rhombohedral perovskite lanthanum aluminum oxide, Hf–Hf defect pair (Hf_Al–Hf_Al); HSE06; metastable transition level above valence band (+2/+1) 5.21 eV; metastable transition level below conduction band (+2/+1) 0.25 eV